Relaxed structures from a DFT study of an adatom of vanadium on free-standing monolayer 2H-WS2

They can include metastable forms and reference structures, such as a clean host or a free molecule. Learned potentials proposed many of the starting structures, and made any amorphous part.

A slab (S72VW36, charge -1, net moment 6 μB), relaxed in r2SCAN+rVV10:
109
Lattice="19.0199 0 0 -9.5099 16.4717 0 0 0 19" pbc="T T F"
S 3.165 1.826 7.245
S 6.337 1.83 7.224
S 9.512 1.83 7.22
S 12.687 1.831 7.225
S 15.856 1.826 7.246
S -1.584 4.565 7.235
S 1.583 4.565 7.234
S 4.753 4.57 7.225
S 7.924 4.574 7.22
S 11.097 4.575 7.22
S 14.268 4.572 7.225
S -3.169 7.318 7.222
S 0 7.315 7.225
S 3.168 7.317 7.222
S 6.339 7.32 7.22
S 9.51 7.321 7.22
S 12.68 7.321 7.221
S -4.757 10.068 7.222
S -1.585 10.066 7.22
S 1.585 10.065 7.22
S 4.756 10.067 7.222
S 7.927 10.068 7.225
S 11.092 10.069 7.225
S -6.348 12.816 7.234
S -3.175 12.814 7.225
S 0.001 12.812 7.22
S 3.175 12.814 7.225
S 6.347 12.816 7.235
S 9.509 12.815 7.245
S -4.763 15.56 7.234
S -1.586 15.557 7.221
S 1.589 15.557 7.221
S 4.766 15.561 7.234
S 0 1.807 7.271
S -7.944 15.566 7.27
S 7.944 15.566 7.271
W 6.344 0.002 8.788
W 12.678 0.001 8.789
W -1.584 2.749 8.813
W 1.585 2.749 8.811
W 4.762 2.748 8.792
W 7.925 2.745 8.783
W 11.097 2.745 8.783
W 14.26 2.749 8.793
W -3.172 5.492 8.789
W 0 5.488 8.795
W 3.172 5.491 8.789
W 6.339 5.489 8.783
W 9.51 5.49 8.781
W 12.681 5.49 8.784
W -4.753 8.237 8.783
W -1.586 8.237 8.784
W 1.585 8.236 8.784
W 4.753 8.236 8.782
W 7.925 8.235 8.783
W 11.094 8.236 8.783
W -3.17 10.98 8.783
W 0 10.981 8.782
W 3.169 10.98 8.784
W 6.339 10.977 8.789
W 9.509 10.972 8.793
W 12.679 10.977 8.788
W -7.921 13.723 8.811
W -4.757 13.726 8.794
W -1.584 13.726 8.783
W 1.584 13.727 8.783
W 4.756 13.728 8.795
W 7.921 13.723 8.812
W -9.509 16.47 8.843
W -6.335 16.468 8.811
W 0.001 16.469 8.782
W 6.338 16.468 8.812
S 9.511 1.83 10.344
S 7.927 4.575 10.343
S 11.094 4.576 10.344
S -3.171 7.325 10.348
S 0 7.325 10.349
S 3.17 7.324 10.347
S 6.34 7.319 10.344
S 9.509 7.318 10.344
S 12.68 7.321 10.345
S -4.752 10.064 10.347
S -1.584 10.067 10.345
S 1.584 10.066 10.345
S 4.751 10.063 10.347
S -3.166 12.81 10.348
S 0 12.81 10.345
S 3.166 12.809 10.348
S -1.58 15.555 10.346
S 1.582 15.555 10.347
S 3.18 1.834 10.371
S 6.347 1.832 10.351
S 12.675 1.833 10.351
S 15.842 1.834 10.372
S -1.591 4.593 10.363
S 1.591 4.592 10.363
S 4.76 4.578 10.351
S 14.26 4.58 10.352
S 7.923 10.058 10.352
S 11.095 10.059 10.352
S -6.328 12.796 10.362
S 6.328 12.796 10.363
S 9.51 12.799 10.371
S -4.735 15.553 10.362
S 4.738 15.554 10.363
S 0.001 1.901 10.454
S -7.861 15.519 10.452
S 7.863 15.519 10.454
V -9.508 16.469 11.78

A slab (S72VW36, charge -1, net moment 4 μB), relaxed in r2SCAN+rVV10:
109
Lattice="19.0199 0 0 -9.5099 16.4717 0 0 0 19" pbc="T T F"
S 0.002 1.812 7.325
S 3.173 1.83 7.278
S 6.339 1.83 7.271
S 9.512 1.83 7.262
S 12.684 1.83 7.271
S 15.851 1.83 7.278
S -1.583 4.567 7.279
S 1.586 4.567 7.279
S 4.757 4.572 7.271
S 7.926 4.574 7.263
S 11.098 4.574 7.264
S 14.267 4.572 7.271
S -3.167 7.319 7.265
S 0.001 7.316 7.265
S 3.171 7.319 7.264
S 6.342 7.319 7.261
S 9.512 7.32 7.263
S 12.681 7.319 7.262
S -4.753 10.066 7.265
S -1.584 10.065 7.261
S 1.587 10.065 7.261
S 4.756 10.066 7.264
S 7.929 10.066 7.271
S 11.094 10.066 7.271
S -6.345 12.815 7.279
S -3.172 12.812 7.265
S 0.001 12.811 7.261
S 3.175 12.812 7.265
S 6.348 12.814 7.278
S 9.511 12.808 7.277
S -7.939 15.564 7.326
S -4.76 15.559 7.279
S -1.584 15.555 7.265
S 1.588 15.555 7.265
S 4.764 15.559 7.279
S 7.942 15.564 7.327
W 9.512 0.002 8.824
W 4.756 2.743 8.838
W 7.932 2.745 8.826
W 11.091 2.745 8.826
W 14.268 2.743 8.838
W -3.17 5.495 8.83
W 0.002 5.496 8.836
W 3.173 5.495 8.829
W 6.345 5.494 8.825
W 9.512 5.489 8.824
W 12.678 5.494 8.826
W -1.58 8.236 8.824
W 1.583 8.236 8.824
W 4.759 8.233 8.823
W 7.925 8.229 8.825
W 11.099 8.229 8.826
W 14.264 8.233 8.824
W -6.335 10.977 8.83
W -3.166 10.983 8.824
W 0.002 10.98 8.822
W 3.169 10.982 8.824
W 6.338 10.976 8.829
W 9.511 10.981 8.838
W -4.749 13.723 8.836
W -1.584 13.722 8.824
W 1.587 13.722 8.824
W 4.752 13.722 8.836
W 7.936 13.701 8.85
W -3.163 16.47 8.83
W 3.167 16.47 8.83
W 0.002 0.001 8.898
W 3.186 0.019 8.85
W 15.837 0.018 8.851
W 1.611 2.747 8.85
W 17.413 2.746 8.851
W 11.086 13.702 8.85
S 3.187 1.838 10.418
S 6.351 1.831 10.39
S 9.512 1.829 10.387
S 12.672 1.83 10.39
S 15.836 1.838 10.418
S -1.591 4.592 10.398
S 1.595 4.592 10.397
S 4.763 4.582 10.39
S 7.928 4.575 10.385
S 11.095 4.575 10.386
S 14.261 4.582 10.39
S -3.168 7.326 10.386
S 0.002 7.328 10.39
S 3.172 7.326 10.385
S 6.341 7.32 10.387
S 9.512 7.318 10.385
S 12.682 7.32 10.388
S -4.748 10.062 10.386
S -1.582 10.066 10.384
S 1.585 10.066 10.384
S 4.751 10.062 10.385
S 7.923 10.055 10.39
S 11.1 10.056 10.39
S -6.328 12.795 10.398
S -3.162 12.807 10.389
S 0.002 12.809 10.384
S 3.165 12.806 10.389
S 6.33 12.794 10.398
S 9.511 12.792 10.418
S -4.734 15.554 10.398
S -1.578 15.552 10.386
S 1.582 15.552 10.386
S 4.738 15.553 10.398
S 0.003 1.92 10.474
S -7.846 15.512 10.474
S 7.848 15.51 10.474
V 0 0.002 11.739

A slab (S72VW36, charge -1, net moment 6 μB), relaxed in r2SCAN+rVV10:
109
Lattice="19.0199 0 0 -9.5099 16.4717 0 0 0 19" pbc="T T F"
S -0.013 1.821 7.245
S 3.169 1.827 7.189
S 6.34 1.824 7.174
S 9.511 1.824 7.174
S 12.682 1.827 7.188
S 15.865 1.822 7.246
S -1.585 4.541 7.229
S 1.582 4.575 7.189
S 4.753 4.574 7.172
S 7.925 4.573 7.165
S 11.098 4.574 7.172
S 14.268 4.575 7.188
S -3.166 7.308 7.194
S -0.004 7.308 7.194
S 3.165 7.323 7.175
S 6.339 7.322 7.166
S 9.512 7.322 7.166
S 12.685 7.323 7.175
S -4.752 10.067 7.184
S -1.585 10.063 7.187
S 1.583 10.067 7.183
S 4.751 10.069 7.176
S 7.926 10.069 7.173
S 11.099 10.069 7.176
S -6.349 12.821 7.195
S -3.172 12.812 7.188
S 0.003 12.812 7.187
S 3.18 12.822 7.194
S 6.34 12.814 7.191
S 9.511 12.814 7.192
S -7.955 15.573 7.23
S -4.768 15.558 7.194
S -1.585 15.553 7.183
S 1.599 15.559 7.194
S 4.787 15.573 7.23
S 7.926 15.573 7.246
W 6.341 -0.001 8.745
W 9.51 -0.002 8.745
W 4.763 2.746 8.739
W 7.925 2.745 8.733
W 11.088 2.746 8.739
W 1.604 2.756 8.749
W 14.245 2.756 8.748
W 3.175 5.496 8.739
W 6.342 5.491 8.728
W 9.509 5.491 8.729
W 12.676 5.496 8.739
W -4.754 8.236 8.746
W 1.585 8.236 8.745
W 4.755 8.235 8.733
W 7.925 8.234 8.729
W 11.095 8.235 8.734
W -6.339 10.981 8.746
W -3.169 10.981 8.749
W 0 10.981 8.748
W 3.17 10.981 8.746
W 6.338 10.974 8.741
W 9.513 10.973 8.741
W -1.584 13.726 8.748
W 3.168 0.006 8.768
W 12.683 0.006 8.767
W 15.859 0.005 8.826
W 19.013 0.004 8.825
W 17.436 2.737 8.825
W 0.005 5.485 8.767
W 15.846 5.485 8.767
W -1.585 8.235 8.754
W -4.755 13.726 8.754
W 1.586 13.727 8.754
W 4.763 13.725 8.768
W 7.925 13.705 8.752
W 11.089 13.725 8.769
S 3.192 1.844 10.32
S 6.347 1.833 10.302
S 9.504 1.833 10.302
S 12.659 1.844 10.32
S 1.608 4.587 10.32
S 4.764 4.58 10.296
S 7.925 4.578 10.292
S 11.086 4.58 10.296
S 14.242 4.586 10.319
S -3.174 7.325 10.317
S 0.004 7.325 10.317
S 3.176 7.324 10.303
S 6.343 7.318 10.293
S 9.507 7.318 10.293
S 12.674 7.324 10.303
S -4.755 10.065 10.309
S -1.584 10.068 10.313
S 1.586 10.065 10.309
S 4.755 10.059 10.303
S 7.925 10.055 10.298
S 11.095 10.058 10.304
S -6.337 12.805 10.318
S -3.167 12.81 10.313
S -0.001 12.81 10.313
S 3.168 12.805 10.317
S 6.341 12.785 10.322
S 9.509 12.785 10.322
S -4.748 15.557 10.317
S -1.585 15.557 10.308
S 1.579 15.557 10.317
S 0.054 1.861 10.431
S 15.798 1.861 10.43
S -1.585 4.595 10.356
S -7.907 15.547 10.357
S 4.739 15.547 10.356
S 7.926 15.497 10.433
V 17.436 0.919 11.835

A slab (S72VW36, charge -1, net moment 6 μB), relaxed in HSE06:
109
Lattice="18.9535 0 0 -9.4768 16.4142 0 0 0 19" pbc="T T F"
S 3.155 1.821 7.23
S 6.313 1.824 7.212
S 9.477 1.822 7.206
S 12.641 1.824 7.212
S 15.799 1.821 7.23
S -1.578 4.547 7.221
S 1.579 4.547 7.221
S 4.737 4.554 7.212
S 7.897 4.558 7.206
S 11.058 4.558 7.206
S 14.217 4.554 7.212
S -3.158 7.292 7.208
S 0.001 7.288 7.21
S 3.159 7.292 7.208
S 6.318 7.295 7.206
S 9.477 7.296 7.206
S 12.637 7.295 7.206
S -4.74 10.032 7.208
S -1.58 10.03 7.206
S 1.581 10.03 7.206
S 4.741 10.032 7.208
S 7.901 10.034 7.212
S 11.054 10.034 7.212
S -6.328 12.773 7.221
S -3.165 12.77 7.21
S 0 12.767 7.206
S 3.165 12.77 7.21
S 6.329 12.773 7.221
S 9.477 12.771 7.23
S -4.749 15.507 7.221
S -1.582 15.502 7.208
S 1.583 15.502 7.208
S 4.75 15.507 7.221
S 0 1.804 7.253
S -7.913 15.511 7.253
S 7.914 15.511 7.253
W 0 0 8.813
W 3.162 0.002 8.793
W 6.321 0 8.771
W 9.477 -0.001 8.764
W 12.634 0 8.771
W 15.792 0.002 8.793
W 1.584 2.736 8.793
W 4.742 2.737 8.775
W 7.899 2.735 8.765
W 11.055 2.735 8.765
W 14.212 2.737 8.775
W 17.371 2.736 8.793
W -3.16 5.473 8.771
W 0 5.469 8.777
W 3.161 5.473 8.771
W 6.319 5.472 8.765
W 9.477 5.471 8.762
W 12.635 5.472 8.765
W -4.737 8.207 8.764
W -1.579 8.207 8.765
W 1.58 8.207 8.765
W 4.738 8.207 8.764
W 7.897 8.205 8.765
W 11.058 8.205 8.765
W -6.316 10.94 8.771
W -3.158 10.942 8.765
W 0 10.942 8.763
W 3.159 10.942 8.765
W 6.317 10.94 8.771
W 9.477 10.938 8.775
W -4.739 13.679 8.777
W -1.579 13.677 8.765
W 1.58 13.677 8.765
W 4.74 13.679 8.777
W 7.899 13.674 8.793
W 11.055 13.674 8.793
S 6.325 1.826 10.329
S 9.477 1.823 10.323
S 12.629 1.826 10.329
S -1.584 4.574 10.34
S 1.585 4.574 10.34
S 4.744 4.564 10.329
S 7.9 4.56 10.321
S 11.055 4.56 10.321
S 14.21 4.564 10.328
S -3.159 7.299 10.325
S 0 7.299 10.326
S 3.16 7.299 10.325
S 6.318 7.295 10.323
S 9.477 7.293 10.321
S 12.637 7.295 10.323
S -4.734 10.028 10.325
S -1.578 10.031 10.322
S 1.579 10.031 10.322
S 4.735 10.028 10.325
S 7.897 10.023 10.329
S 11.058 10.023 10.329
S -6.307 12.754 10.34
S -3.155 12.764 10.326
S 0 12.765 10.322
S 3.156 12.764 10.326
S 6.308 12.754 10.34
S -4.723 15.499 10.34
S -1.575 15.5 10.325
S 1.576 15.5 10.325
S 4.724 15.499 10.34
S 3.172 1.831 10.352
S 15.782 1.831 10.352
S 0 1.896 10.44
S 9.477 12.751 10.352
S -7.834 15.466 10.44
S 7.835 15.466 10.44
V 0 0 11.794

A slab (S72VW36, charge -1, net moment 4 μB), relaxed in HSE06:
109
Lattice="18.9535 0 0 -9.4768 16.4142 0 0 0 19" pbc="T T F"
S 0 1.805 7.328
S 3.16 1.824 7.28
S 6.316 1.825 7.269
S 9.477 1.825 7.261
S 12.638 1.825 7.269
S 15.794 1.824 7.28
S -1.58 4.552 7.277
S 1.58 4.552 7.277
S 4.738 4.557 7.269
S 7.896 4.559 7.262
S 11.057 4.559 7.262
S 14.216 4.557 7.269
S -3.158 7.294 7.263
S 0 7.291 7.264
S 3.158 7.294 7.262
S 6.319 7.295 7.261
S 9.477 7.296 7.262
S 12.635 7.295 7.261
S -4.739 10.032 7.263
S -1.58 10.03 7.26
S 1.581 10.03 7.26
S 4.739 10.032 7.263
S 7.899 10.032 7.269
S 11.054 10.032 7.269
S -6.325 12.77 7.277
S -3.162 12.769 7.264
S 0 12.768 7.26
S 3.162 12.769 7.264
S 6.325 12.77 7.277
S 9.477 12.766 7.28
S -7.913 15.511 7.328
S -4.745 15.506 7.277
S -1.581 15.502 7.263
S 1.581 15.502 7.262
S 4.745 15.506 7.277
S 7.913 15.512 7.328
W 3.175 0.016 8.846
W 6.323 -0.001 8.823
W 9.477 0.002 8.817
W 12.631 -0.001 8.823
W 15.778 0.017 8.846
W 1.602 2.741 8.846
W 4.74 2.736 8.832
W 7.901 2.736 8.819
W 11.052 2.736 8.819
W 14.214 2.736 8.832
W 17.352 2.741 8.846
W -3.16 5.476 8.823
W 0 5.475 8.83
W 3.161 5.476 8.823
W 6.321 5.474 8.819
W 9.477 5.471 8.817
W 12.633 5.474 8.819
W -1.578 8.208 8.817
W 1.578 8.208 8.817
W 4.74 8.206 8.817
W 7.896 8.203 8.819
W 11.058 8.203 8.819
W 14.214 8.206 8.817
W -6.314 10.939 8.823
W -3.157 10.944 8.817
W 0 10.943 8.815
W 3.157 10.944 8.817
W 6.314 10.939 8.823
W 9.477 10.941 8.832
W -4.735 13.677 8.83
W -1.579 13.676 8.817
W 1.579 13.676 8.817
W 4.735 13.677 8.83
W 7.903 13.656 8.846
W 11.05 13.656 8.846
W 0 0 8.897
S 3.175 1.833 10.405
S 6.328 1.824 10.379
S 9.477 1.824 10.375
S 12.625 1.824 10.379
S 15.779 1.833 10.405
S -1.588 4.578 10.387
S 1.588 4.578 10.387
S 4.744 4.568 10.379
S 7.899 4.56 10.374
S 11.055 4.56 10.374
S 14.21 4.568 10.379
S -3.159 7.301 10.374
S 0 7.303 10.377
S 3.159 7.301 10.374
S 6.318 7.295 10.375
S 9.477 7.294 10.374
S 12.636 7.295 10.375
S -4.733 10.028 10.375
S -1.578 10.031 10.372
S 1.579 10.031 10.372
S 4.733 10.028 10.374
S 7.893 10.022 10.379
S 11.061 10.022 10.379
S 9.477 12.749 10.405
S -6.306 12.75 10.387
S -3.152 12.762 10.377
S 0 12.766 10.372
S 3.152 12.762 10.377
S 6.306 12.75 10.387
S -4.718 15.501 10.387
S -1.574 15.499 10.374
S 1.574 15.499 10.374
S 4.718 15.5 10.387
S 0 1.917 10.461
S -7.817 15.456 10.461
S 7.817 15.456 10.461
V 0 0 11.74

A slab (S72VW36, charge -2, net moment 5 μB), relaxed in r2SCAN+rVV10:
109
Lattice="19.0199 0 0 -9.5099 16.4717 0 0 0 19" pbc="T T F"
S 3.164 1.827 7.234
S 6.334 1.83 7.217
S 9.51 1.83 7.209
S 12.684 1.832 7.217
S 15.855 1.827 7.233
S -1.584 4.563 7.227
S 1.583 4.562 7.228
S 4.753 4.571 7.216
S 7.922 4.575 7.21
S 11.096 4.574 7.21
S 14.268 4.571 7.217
S -3.169 7.317 7.213
S 0 7.313 7.215
S 3.168 7.318 7.213
S 6.339 7.321 7.209
S 9.51 7.324 7.21
S 12.679 7.322 7.209
S -4.757 10.069 7.213
S -1.587 10.066 7.211
S 1.586 10.065 7.211
S 4.758 10.069 7.214
S 7.928 10.072 7.217
S 11.091 10.07 7.216
S -6.351 12.82 7.228
S -3.177 12.815 7.214
S 0.001 12.813 7.211
S 3.176 12.816 7.215
S 6.35 12.819 7.228
S 9.51 12.819 7.234
S -4.767 15.562 7.227
S -1.589 15.558 7.213
S 1.588 15.557 7.213
S 4.766 15.562 7.228
S 0.001 1.809 7.267
S -7.945 15.567 7.267
S 7.943 15.569 7.267
W 0 0 8.839
W 3.173 0.005 8.802
W 6.341 0.001 8.778
W 9.51 0.001 8.77
W 12.677 0.002 8.778
W 15.846 0.007 8.802
W 1.591 2.745 8.803
W 4.755 2.747 8.783
W 7.927 2.745 8.771
W 11.093 2.745 8.771
W 14.263 2.745 8.783
W 17.429 2.745 8.802
W -3.171 5.491 8.778
W -0.002 5.489 8.785
W 3.172 5.492 8.778
W 6.339 5.493 8.771
W 9.51 5.491 8.768
W 12.679 5.493 8.771
W -4.757 8.236 8.77
W -1.583 8.235 8.772
W 1.583 8.235 8.772
W 4.755 8.235 8.771
W 7.923 8.235 8.771
W 11.096 8.235 8.771
W -3.17 10.983 8.771
W 0 10.981 8.769
W 3.169 10.984 8.772
W 6.34 10.98 8.778
W 9.511 10.981 8.783
W 12.679 10.978 8.778
W -4.755 13.728 8.785
W -1.587 13.725 8.771
W 1.586 13.726 8.772
W 4.756 13.727 8.785
W 7.928 13.722 8.803
W 11.092 13.721 8.802
S 6.346 1.833 10.337
S 9.51 1.831 10.332
S 12.672 1.834 10.338
S 1.591 4.59 10.35
S 4.761 4.58 10.338
S 7.925 4.577 10.329
S 11.093 4.576 10.329
S 14.259 4.58 10.337
S -3.171 7.324 10.332
S 0 7.325 10.336
S 3.169 7.325 10.333
S 6.34 7.32 10.332
S 9.51 7.32 10.329
S 12.679 7.321 10.332
S -4.751 10.064 10.333
S -1.585 10.067 10.33
S 1.584 10.066 10.33
S 4.752 10.064 10.333
S 7.924 10.06 10.337
S 11.095 10.059 10.338
S -6.33 12.799 10.349
S -3.166 12.809 10.335
S 0.001 12.811 10.33
S 3.166 12.81 10.336
S -1.582 15.555 10.332
S 1.581 15.555 10.333
S 4.739 15.555 10.35
S 3.181 1.837 10.364
S 15.839 1.837 10.364
S 0 1.901 10.444
S -1.592 4.59 10.35
S 6.33 12.799 10.351
S 9.51 12.799 10.364
S -7.865 15.521 10.444
S 7.863 15.523 10.445
S -4.739 15.555 10.35
V 0 0.001 11.791

A slab (S72VW36, charge -2, net moment 3 μB), relaxed in r2SCAN+rVV10:
109
Lattice="19.0199 0 0 -9.5099 16.4717 0 0 0 19" pbc="T T F"
S -0.001 1.806 7.328
S 3.172 1.832 7.268
S 6.337 1.831 7.269
S 9.509 1.829 7.256
S 12.681 1.831 7.269
S 15.846 1.832 7.268
S -1.584 4.565 7.276
S 1.581 4.565 7.276
S 4.755 4.57 7.271
S 7.923 4.574 7.263
S 11.095 4.574 7.263
S 14.263 4.57 7.271
S -3.171 7.318 7.266
S -0.001 7.313 7.261
S 3.169 7.318 7.266
S 6.339 7.32 7.258
S 9.509 7.322 7.265
S 12.678 7.32 7.258
S -4.756 10.064 7.266
S -1.587 10.063 7.263
S 1.585 10.063 7.263
S 4.754 10.064 7.266
S 7.928 10.068 7.273
S 11.089 10.068 7.273
S -6.347 12.816 7.282
S -3.174 12.81 7.261
S -0.001 12.809 7.262
S 3.172 12.81 7.261
S 6.345 12.816 7.282
S 9.509 12.811 7.273
S -7.933 15.56 7.32
S -4.762 15.556 7.277
S -1.585 15.554 7.263
S 1.583 15.554 7.263
S 4.759 15.556 7.277
S 7.931 15.56 7.32
W 3.187 0.03 8.843
W 9.509 0.007 8.82
W 15.831 0.03 8.842
W 1.617 2.744 8.845
W 4.748 2.739 8.833
W 7.934 2.741 8.821
W 11.083 2.741 8.821
W 14.27 2.739 8.833
W 17.4 2.744 8.845
W -3.171 5.49 8.827
W -0.001 5.497 8.833
W 3.169 5.49 8.827
W 6.342 5.499 8.823
W 9.509 5.489 8.821
W 12.676 5.499 8.823
W -1.578 8.23 8.822
W 1.576 8.23 8.822
W 4.761 8.229 8.822
W 7.916 8.229 8.824
W 11.101 8.229 8.824
W 14.256 8.229 8.822
W -6.338 10.976 8.829
W -3.169 10.987 8.822
W -0.001 10.978 8.82
W 3.167 10.987 8.822
W 6.336 10.976 8.829
W 9.509 10.992 8.838
W -4.744 13.719 8.834
W -1.592 13.719 8.821
W 1.59 13.719 8.821
W 4.742 13.719 8.834
W -3.166 16.469 8.825
W 3.163 16.469 8.825
W 7.94 13.701 8.853
W 11.077 13.701 8.853
W 9.509 16.452 8.886
S 3.185 1.839 10.417
S 6.348 1.831 10.383
S 9.509 1.828 10.385
S 12.669 1.831 10.383
S 15.832 1.839 10.417
S -1.591 4.588 10.393
S 1.589 4.588 10.393
S 4.761 4.579 10.384
S 7.925 4.574 10.379
S 11.093 4.574 10.379
S 14.257 4.579 10.383
S -3.172 7.324 10.381
S -0.001 7.324 10.388
S 3.169 7.324 10.381
S 6.338 7.319 10.387
S 9.509 7.318 10.38
S 12.679 7.319 10.387
S -4.75 10.059 10.382
S -1.585 10.064 10.379
S 1.583 10.064 10.379
S 4.748 10.06 10.382
S 7.922 10.057 10.387
S 11.095 10.057 10.387
S -6.328 12.796 10.394
S -3.163 12.806 10.389
S -0.001 12.808 10.378
S 3.161 12.806 10.389
S 6.325 12.796 10.393
S 9.509 12.796 10.423
S -4.738 15.554 10.39
S -1.579 15.553 10.379
S 1.577 15.553 10.379
S 4.735 15.554 10.39
S -0.001 1.903 10.467
S -7.843 15.514 10.46
S 7.841 15.514 10.46
V 9.509 16.423 11.744

A slab (S72VW36, charge -2, net moment 5 μB), relaxed in r2SCAN+rVV10:
109
Lattice="19.0199 0 0 -9.5099 16.4717 0 0 0 19" pbc="T T F"
S 3.164 1.826 7.233
S 6.334 1.829 7.217
S 9.51 1.829 7.209
S 12.685 1.829 7.217
S 15.856 1.825 7.233
S -1.584 4.561 7.228
S 1.583 4.561 7.228
S 4.752 4.57 7.217
S 7.922 4.573 7.21
S 11.097 4.573 7.21
S 14.267 4.569 7.217
S -3.169 7.316 7.214
S 0 7.312 7.215
S 3.168 7.316 7.213
S 6.34 7.32 7.209
S 9.51 7.322 7.21
S 12.679 7.32 7.209
S -4.757 10.068 7.213
S -1.587 10.064 7.211
S 1.586 10.064 7.211
S 4.757 10.068 7.213
S 7.928 10.07 7.217
S 11.091 10.069 7.217
S -6.351 12.818 7.228
S -3.177 12.814 7.215
S 0 12.812 7.211
S 3.176 12.814 7.215
S 6.35 12.818 7.228
S 9.51 12.818 7.233
S -4.767 15.561 7.228
S -1.589 15.556 7.213
S 1.588 15.555 7.213
S 4.766 15.561 7.228
S 0 1.807 7.267
S -7.944 15.566 7.267
S 7.943 15.566 7.267
W 3.172 0.005 8.802
W 6.341 0 8.778
W 9.51 0 8.771
W 12.677 0 8.778
W 15.847 0.004 8.802
W 1.591 2.743 8.802
W 4.755 2.745 8.783
W 7.927 2.743 8.771
W 11.092 2.743 8.771
W 14.264 2.744 8.783
W 17.429 2.744 8.802
W -0.001 5.488 8.785
W 3.172 5.49 8.778
W 6.34 5.492 8.771
W 9.509 5.489 8.768
W 12.679 5.492 8.771
W 15.847 5.49 8.778
W -1.583 8.234 8.772
W 1.582 8.234 8.772
W 4.756 8.234 8.771
W 7.923 8.233 8.771
W 11.096 8.233 8.771
W 14.263 8.234 8.771
W -3.17 10.982 8.772
W -0.001 10.98 8.77
W 3.169 10.982 8.772
W 6.34 10.978 8.778
W 9.51 10.98 8.783
W 12.679 10.977 8.778
W -4.756 13.726 8.785
W -1.587 13.723 8.772
W 1.586 13.723 8.772
W 4.755 13.725 8.785
W 7.928 13.721 8.802
W 11.091 13.721 8.802
W 9.509 16.47 8.839
S 6.347 1.832 10.337
S 9.51 1.83 10.332
S 12.672 1.832 10.337
S 4.761 4.579 10.338
S 7.925 4.575 10.329
S 11.094 4.575 10.329
S 14.258 4.579 10.337
S -3.17 7.323 10.333
S 0 7.324 10.336
S 3.169 7.323 10.333
S 6.34 7.319 10.332
S 9.51 7.319 10.329
S 12.679 7.319 10.332
S -4.752 10.063 10.333
S -1.585 10.065 10.33
S 1.584 10.065 10.33
S 4.751 10.063 10.333
S 7.923 10.058 10.337
S 11.095 10.057 10.338
S -3.167 12.808 10.336
S 0 12.81 10.33
S 3.165 12.808 10.336
S -1.582 15.553 10.333
S 1.581 15.553 10.333
S 4.739 15.554 10.35
S 3.181 1.836 10.365
S 15.839 1.835 10.364
S 0 1.899 10.444
S -1.592 4.588 10.35
S 1.591 4.588 10.35
S -6.331 12.797 10.35
S 6.33 12.797 10.35
S 9.51 12.798 10.364
S -7.864 15.521 10.445
S 7.863 15.52 10.445
S -4.74 15.554 10.35
V -0.001 -0.002 11.791

A slab (S72VW36, charge -2, net moment 5 μB), relaxed in r2SCAN+rVV10:
109
Lattice="19.0199 0 0 -9.5099 16.4717 0 0 0 19" pbc="T T F"
S 3.166 1.827 7.194
S 6.339 1.825 7.178
S 9.511 1.824 7.177
S 12.685 1.826 7.195
S -1.583 4.535 7.238
S 1.581 4.572 7.194
S 4.751 4.572 7.176
S 7.926 4.572 7.168
S 11.099 4.574 7.175
S 14.269 4.573 7.193
S -3.165 7.306 7.197
S -0.005 7.305 7.198
S 3.166 7.321 7.178
S 6.339 7.322 7.168
S 9.512 7.321 7.168
S 12.686 7.322 7.177
S -4.753 10.066 7.187
S -1.584 10.061 7.19
S 1.584 10.067 7.187
S 4.751 10.069 7.178
S 7.926 10.069 7.175
S 11.099 10.07 7.178
S -6.35 12.822 7.198
S -3.173 12.814 7.191
S 0.003 12.812 7.191
S 3.182 12.822 7.198
S 6.34 12.817 7.196
S 9.51 12.816 7.194
S -7.958 15.577 7.238
S -4.771 15.559 7.198
S -1.584 15.554 7.187
S 1.601 15.56 7.198
S 4.789 15.575 7.237
S -0.015 1.82 7.254
S 15.865 1.821 7.253
S 7.926 15.573 7.253
W 6.339 0 8.746
W 9.511 0 8.745
W 4.761 2.744 8.741
W 7.926 2.745 8.733
W 11.088 2.745 8.74
W 3.173 5.495 8.741
W 6.343 5.492 8.728
W 9.508 5.491 8.728
W 12.676 5.496 8.74
W -4.754 8.234 8.745
W 1.585 8.234 8.745
W 4.756 8.236 8.733
W 7.925 8.233 8.728
W 11.095 8.235 8.733
W -6.34 10.982 8.746
W -3.169 10.981 8.748
W 0 10.981 8.748
W 3.172 10.981 8.746
W 6.337 10.974 8.741
W 9.513 10.975 8.74
W -1.585 13.725 8.748
W 3.169 0.009 8.77
W 12.684 0.005 8.77
W 15.86 0.006 8.832
W 19.008 0.005 8.832
W 17.434 2.732 8.832
W 1.603 2.755 8.755
W 14.248 2.757 8.753
W 0.008 5.484 8.77
W 15.845 5.484 8.77
W -1.585 8.233 8.754
W -4.757 13.727 8.755
W 1.587 13.727 8.755
W 4.762 13.726 8.771
W 7.927 13.706 8.754
W 11.087 13.724 8.77
S 3.193 1.844 10.322
S 6.347 1.835 10.3
S 9.503 1.833 10.3
S 12.658 1.844 10.319
S 1.609 4.588 10.322
S 4.765 4.58 10.294
S 7.926 4.578 10.289
S 11.086 4.581 10.294
S 14.241 4.588 10.32
S -3.174 7.326 10.316
S 0.004 7.325 10.316
S 3.178 7.324 10.3
S 6.344 7.319 10.289
S 9.507 7.318 10.289
S 12.674 7.324 10.3
S -4.756 10.064 10.305
S -1.584 10.066 10.309
S 1.587 10.066 10.305
S 4.755 10.058 10.301
S 7.926 10.054 10.294
S 11.095 10.059 10.3
S -6.337 12.805 10.316
S -3.169 12.811 10.31
S -0.002 12.81 10.309
S 3.168 12.804 10.316
S 6.341 12.785 10.32
S 9.509 12.783 10.321
S -4.749 15.557 10.316
S -1.584 15.557 10.305
S 1.578 15.558 10.315
S 0.058 1.863 10.432
S 15.79 1.865 10.433
S -1.583 4.594 10.357
S -7.908 15.548 10.357
S 4.738 15.547 10.358
S 7.925 15.488 10.434
V 17.433 0.917 11.832
